Simulation summary

[ωB97M-V/SMD//B3LYP-D4 with no outer waters] aqueous [Co(C3H4N2)2(H2O)4]³⁺, octahedral, singlet, ligand bound by 2 ring N, protonated at ring N ×2; ligand, in any protonation state: pyrazole: Wiberg index of the bond between cobalt and the ligand's endocyclic nitrogen = 0.47, minimum Co–water Wiberg bond order = 0.29, highest Wiberg bond index (WBI) between Co and a coordinated water molecule = 0.36
[HSE] zinc-blende GaAs in F-43m, interstitial Ir, in its lowest form at each charge (remark: the spin is unsure): defect level E(+1/0) − Ev, hydrostatic strain with ΔV/V₀ = -1.5% = 0.477 eV, defect level E(+1/0) − Ev, hydrostatic strain with ΔV/V₀ = +1.5% = 0.491 eV, (+1/0) transition level above the valence band maximum under -2% biaxial (001) in-plane strain, for the lowest-energy orientation = 0.418 eV, (+1/0) transition level above the valence band maximum under +2% biaxial (001) in-plane strain, for the lowest-energy orientation = 0.374 eV, defect level E(+1/0) − Ev in the most stable orientation, uniaxially stressed along [110] to -1% strain = 0.449 eV, defect level E(+1/0) − Ev in the most stable orientation, uniaxially stressed along [110] to +1% strain = 0.469 eV
[HSE06 at r²SCAN's lattice] zinc telluride in #216, Zn vacancy adjacent to an interstitial H atom (V_Zn–H_i), charge -1, C3v symmetry, local vibrational mode: the 2nd highest of 2, a bend or wag of H across its bond to Te, 2-fold degenerate: ω_harm (64-site cell, 1 k-point) = 402 cm-1
[harmonic transition-state theory on optB88-vdW//rev-vdW-DF2] the reaction Zr(cyclo[CCHCHCHCH])(CH3)2(Cp)* → Zr(CH3)2(Cp)* + cyclo[CCHCHCHCH]* on Al-terminated D023-ZrAl3(110) (remark: the same calculation in rev-vdW-DF2 missed its lab check on barriers; no saddle was found on the path): log10 of the forward rate constant in s⁻¹ at 200 °C = 10.0, log10 of the forward rate constant in s⁻¹ at 300 °C = 10.6, log10 of the forward rate constant in s⁻¹ at 400 °C = 11.0, log10(k_rev/s⁻¹) at 300 °C, per site at unit coverages = 10.5
[DFT-LDA] zb-GaN:Mg,Ta with Mg on 4.17% and Ta on 2.08% of cation sites, zero pressure, one Ga45Mg2TaN48 SQS (remark: not checked against measurements): energy referenced to the wurtzite polymorph = 22.3 meV per formula unit
[HSE] V_In with 3 added H near the a-HfO2/a-In2O3 interface, depth in a-In2O3 = 3.0 Å, relative to interface 1 (remark: one site in one model; one charge is only metastable; the glass itself may hold the carrier; this method missed its lab check): (+2/+1) charge transition level above the VBM of amorphous In2O3 = 2.13 eV
[ωB97M-V/SMD//B3LYP-D4 with no outer waters] aqueous conversion of [Sr(C6H5O2)(H2O)7]⁺ (square antiprismatic, singlet, ligand bound by 1 phenolic O, protonated at phenolic O) to [Sr(C6H5O2)(H2O)5]⁺ (pentagonal bipyramidal, singlet, ligand bound by 1 phenolic O and 1 phenolic OH, protonated at coordinated phenolic O), balanced by liquid water; ligand, in any protonation state: catecholate (remark: not checked against measurements): change in standard Gibbs free energy at 25 °C = -2.5 kJ/mol
[rev-vdW-DF2//r²SCAN+rVV10] ZrN (100) surface, bare before adsorption, with 1.2 × 10¹⁴ S atoms/cm² adsorbed, reaction H2S(g) → S(surface) + H2(g), A = 0.84 nm² per surface cell (remark: not checked against measurements): average ΔE of reaction over the coverage range from zero to the present coverage = -1.52 eV
[HSE06-D3(BJ)//r²SCAN+rVV10] (001) CuCl2 surface, reaction Cu(PF3)* + 2 Cl* → Cu vacancy + CuCl2(PF3)(g) at a top Cu atom (originally bonded to 4 Cl), A = 1.67 nm² per surface cell (remark: not checked against measurements; a lower magnetic state may exist; a state may be metastable; its electronic state is in doubt): E_des(etch product) = 2.47 eV
[r²SCAN] interstitial Pd in amorphous Si3N4, +2 charge state, Fermi level at the middle of the gap, averaged over supercells using the most stable site in each (remark: not checked against measurements; a learned potential made the glass; the guest binds to a flaw of the glass in some cells; the glass settled further in some cells): formation energy in the Pd-rich limit (bulk Pd reference) = 3.49 eV, insertion energy relative to an isolated Pd atom = -0.61 eV
[PBEsol (partly with r²SCAN force constants) + T-matrix and Boltzmann transport] ZB indium(III) arsenide, interstitial Zn atom (Zn_i), BTE-RTA, T = 300 K, q = +2, n_def = 1e20 cm⁻³, carrier-phonon scattering not included (remark: the same calculation in r2SCAN missed its lab check on dopants that give free carriers; the defect's scattering is probably a little low; the host's gap nearly or wholly closes in this functional): phonon frequency at 50% cumulative lattice thermal conductivity = 0.80 THz, phonon mean-free-path threshold below which 50% of heat conduction occurs = 400 nm
[optB88-vdW//rev-vdW-DF2] Al(CH3) adsorbed on Al/Co-terminated CoAl(110) precovered with 14.3 Al per nm², 0.91 nm² cell (remark: the same calculation in rev-vdW-DF2 missed its lab check on clean surfaces): formation energy relative to Al(s), CH4(g) and H2(g) = -0.17 eV, ΔΔE_ads vs. clean surface (positive = weaker binding) = 0.84 eV